BaH2 [Pnma, No. 62] by r²SCAN+rVV10 => density-of-states mass of the electrons 1.63 mₑ, electron mass in the lightest direction 0.54 mₑ, electron mass in the heaviest direction 0.92 mₑ, electrons' distance to the next band at their edge 0.19 eV, density-of-states mass of the holes 2.54 mₑ, hole mass in the lightest direction 0.93 mₑ
LiLa2FeO6 [R-3] by DFT-r2SCAN => density-of-states mass of the electrons 3.24 mₑ, electron mass in the lightest direction 2.56 mₑ, electron mass in the heaviest direction 3.41 mₑ, electrons' distance to the next band at their edge 0.35 eV, density-of-states mass of the holes 4.57 mₑ, hole mass in the lightest direction 1.45 mₑ
cubic InAgCs2Cl6 by r²SCAN+rVV10 => density-of-states mass of the electrons 0.30 mₑ, electron mass in the lightest direction 0.30 mₑ, electron mass in the heaviest direction 0.30 mₑ, electrons' distance to the next band at their edge 4.15 eV, density-of-states mass of the holes 5.09 mₑ, hole mass in the lightest direction 0.83 mₑ
BiLiOI2 [P4/nmm, No. 129] by DFT-r2SCAN => density-of-states mass of the electrons 0.53 mₑ, electron mass in the lightest direction 0.21 mₑ, electron mass in the heaviest direction 13.21 mₑ, electrons' distance to the next band at their edge 0.95 eV, density-of-states mass of the holes 4.19 mₑ, hole mass in the lightest direction 0.51 mₑ
InCoNa2H6 [Fm-3m, No. 225] by DFT-r2SCAN => density-of-states mass of the electrons 4.74 mₑ, electron mass in the lightest direction 0.24 mₑ, electron mass in the heaviest direction 0.24 mₑ, electrons' distance to the next band at their edge 1.01 eV, density-of-states mass of the holes 0.19 mₑ, hole mass in the lightest direction 0.04 mₑ
ThMg2Ge2 [P-3m1] by r²SCAN+rVV10 => density-of-states mass of the electrons 0.70 mₑ, electron mass in the lightest direction 0.19 mₑ, electron mass in the heaviest direction 0.27 mₑ, electrons' distance to the next band at their edge 1.11 eV, density-of-states mass of the holes 1.80 mₑ, hole mass in the lightest direction 0.36 mₑ
AuAgCl4 [I-4, No. 82] by DFT-r2SCAN => density-of-states mass of the electrons 7.22 mₑ, electron mass in the lightest direction 1.79 mₑ, electrons' distance to the next band at their edge 4.39 eV, density-of-states mass of the holes 6.64 mₑ, hole mass in the lightest direction 1.55 mₑ, hole mass in the heaviest direction 2.08 mₑ
Ba2SiP4 [I-42d, No. 122] by r²SCAN+rVV10 => density-of-states mass of the electrons 1.55 mₑ, electron mass in the lightest direction 0.41 mₑ, electron mass in the heaviest direction 1.69 mₑ, electrons' distance to the next band at their edge 0.69 eV, density-of-states mass of the holes 1.77 mₑ, hole mass in the lightest direction 0.86 mₑ
ZnZr(BO3)2 [R-3] by DFT-r2SCAN => density-of-states mass of the electrons 20.12 mₑ, electron mass in the lightest direction 3.72 mₑ, electron mass in the heaviest direction 15.3 mₑ, electrons' distance to the next band at their edge 0.42 eV, density-of-states mass of the holes 3.37 mₑ, hole mass in the lightest direction 1.16 mₑ
Mo2Ta2O11 [R-3m, No. 166] by r²SCAN+rVV10 => density-of-states mass of the electrons 1.418 mₑ, electron mass in the lightest direction 0.68 mₑ, electron mass in the heaviest direction 1.87 mₑ, electrons' distance to the next band at their edge 0.00 eV, density-of-states mass of the holes 8.418 mₑ, hole mass in the lightest direction 2.442 mₑ
CdAg2GeSe4 [I-4, No. 82] by r²SCAN+rVV10 => density-of-states mass of the electrons 0.08 mₑ, electron mass in the lightest direction 0.09 mₑ, electron mass in the heaviest direction 0.09 mₑ, electrons' distance to the next band at their edge 2.12 eV, density-of-states mass of the holes 1.62 mₑ, hole mass in the lightest direction 0.75 mₑ
MgGa2Te2S2 [R-3m] by r²SCAN+rVV10 => density-of-states mass of the electrons 1.38 mₑ, electron mass in the lightest direction 0.27 mₑ, electron mass in the heaviest direction 0.76 mₑ, electrons' distance to the next band at their edge 0.70 eV, density-of-states mass of the holes 1.41 mₑ, hole mass in the lightest direction 0.54 mₑ